{"formula": "Sr3Hf2SnO9", "sg": "P4/mmm", "case": "at 7.5 GPa", "xc": "HSE06@PBE", "calculated minimum direct energy gap [eV]": 5.513}
{"formula": "ordered Cd0.5Zn0.5MnTe2", "sg": "R3m, No. 160", "case": "+1.6% uniaxial strain along [11-20], other dimensions held", "xc": "PW91", "calculated electronic band gap [eV]": 0.50}
{"formula": "CsRbPtCl6", "sg": "F-43m, No. 216", "xc": "GW (G0W0 from PBE)", "calculated electronic band gap [eV]": 4.26}
{"formula": "ThCoGa4", "sg": "Cmcm, No. 63", "xc": "r2SCAN+SOC", "mean density of states in a window of roughly ±0.4 eV centred on EF [states/eV per atom]": 0.382}
{"formula": "indium monotelluride (InTe)", "case": "two-dimensional crystal", "xc": "DFT (LDA)", "CBM depth below vacuum [eV]": 3.95}
{"formula": "Ti2NbWCo8", "sg": "Pmm2, No. 25", "case": "+2% biaxial strain in the (010) plane", "xc": "DFT-PBEsol", "unit-cell edge length a [Å]": 4.735, "lattice constant b [Å]": 4.576, "lattice constant c [Å]": 6.702, "mass per unit volume [g/cm3]": 9.650, "mean nearest-neighbour distance [Å]": 2.441, "shortest W–X distance (X in the first shell) [Å]": 2.701}
{"formula": "RuCo3Si8", "sg": "C2/m", "xc": "DFT-PBEsol", "shortest Co–X distance (X in the first shell) [Å]": 2.280, "maximum first-shell Co–neighbour separation r_max [Å]": 2.331}
{"formula": "ordered PtGe0.125Si0.875", "sg": "Pm, No. 6", "case": "-3% uniaxial strain along [001]", "xc": "DFT-PBEsol", "maximum first-shell Ge–neighbour separation r_max [Å]": 2.875, "average transverse strain [%]": 1.015}
{"formula": "ordered Mg0.375Zn0.625S", "sg": "Pm, No. 6", "xc": "DFT-r2SCAN", "remark": "doubtful: it includes the strain energy of another functional's geometry", "formation energy [eV per atom]": -1.18}
{"formula": "Al2CTe", "sg": "R3m", "case": "-3% uniaxial strain along [1-100], other dimensions held", "xc": "DFT-PBEsol", "strain energy [meV atom⁻¹]": 7.910, "tension-positive uniaxial stress [GPa]": -4.324}
{"formula": "ordered LiTa0.5Nb0.5O3", "sg": "R-3, No. 148", "xc": "DFT (LDA)", "hole effective mass (harmonic mean over directions) [m₀]": 1.642}
{"formula": "alpha-sodium aluminate", "case": "-1% uniaxial strain along [1-100]", "xc": "PBE+D3", "remark": "doubtful", "hole effective mass (harmonic mean over directions) [m₀]": 1.055}
{"formula": "ordered Mg0.8Zn0.2O", "sg": "R-3m, No. 166", "xc": "DFT-PBE", "unit-cell edge length a [Å]": 3.021, "lattice constant c [Å]": 36.93, "mass per unit volume [g/cm3]": 4.140, "mean nearest-neighbour distance [Å]": 2.128, "shortest Zn–X distance (X in the first shell) [Å]": 2.162, "maximum first-shell Zn–neighbour separation r_max [Å]": 2.162}
{"formula": "wurtzite indium antimonide", "case": "+2.25% shear strain between [0001] and [11-20]", "xc": "DFT-PBEsol", "frequency of the lowest Γ-point optical mode (negative values denote imaginary frequencies) [cm⁻¹]": 27.67}
{"formula": "NaSr2AsCl2", "sg": "P-6m2, No. 187", "xc": "MACE-MPA-0 (machine-learned potential)", "remark": "doubtful: the cell is unstable against strain in DFT", "C11 [GPa]": 41.87, "C12 [GPa]": 29.17, "C13 [GPa]": 8.45, "C33 [GPa]": 72.25, "C44 [GPa]": -2.20}
{"formula": "YNi5Sb", "sg": "Pnma, No. 62", "xc": "DFT-PBE", "calculated gap between occupied and unoccupied bands at the sampled k-points (may overestimate the band gap, reported as 0 below 0.1 eV) [eV]": 0.00}
{"formula": "CdZn3S2Te2", "sg": "Cmm2", "case": "+1.5% uniaxial strain along [001]", "xc": "DFT-r2SCAN", "maximum first-shell S–neighbour separation r_max [Å]": 2.571, "average transverse strain [%]": -0.548}
{"formula": "GaAlNSb", "sg": "Pmm2, No. 25", "xc": "DFT-PBE", "formation energy [eV per atom]": -0.14}
{"formula": "m-zirconia", "xc": "DFT (LDA)", "remark": "doubtful", "hole effective mass (harmonic mean over directions) [m₀]": 2.916}
{"formula": "W2SiC", "sg": "P4/mmm, No. 123", "case": "on the lattice of Ta2SiC", "xc": "DFT-r2SCAN", "C13 [GPa]": 105.8, "C33 [GPa]": 365.0, "C44 [GPa]": 43.74, "Poisson's ratio (Hill)": 0.336, "longitudinal sound velocity vl (polycrystalline) [km s⁻¹]": 4.821, "S-wave velocity of the polycrystalline material [km s⁻¹]": 2.398}
{"formula": "ordered MgSn0.5Si0.5N2", "sg": "Ama2, No. 40", "xc": "DFT-PBEsol", "hole effective mass (harmonic mean over directions) [m₀]": 1.129, "ΔE relative to the I-4 configuration [meV atom⁻¹]": 62.61}
{"formula": "InSc2Al3N6", "sg": "Amm2", "xc": "DFT-r2SCAN", "mass per unit volume [g/cm3]": 5.007, "mean nearest-neighbour distance [Å]": 2.048, "unit-cell edge length a [Å]": 4.378, "lattice constant b [Å]": 4.401, "lattice constant c [Å]": 12.73, "average distance from the In site to its 6 nearest neighbors [Å]": 2.211}
{"formula": "Cd2Zn4S3Te3", "sg": "Cm, No. 8", "case": "+1% biaxial strain in the (001) plane", "xc": "r2SCAN+D3(BJ)-ATM", "calculated electronic band gap [eV]": 1.03}
{"formula": "Eu2TeSe", "sg": "R-3m", "xc": "DFT-PBEsol", "net magnetic moment μ [Bohr magnetons per atom]": 3.49}